Formula & Symmetry & Functional & Formation enthalpy [eV atom⁻¹] \\
\hline
Br12La7Sb & R-3 & r2SCAN+rVV10 & -1.96 \\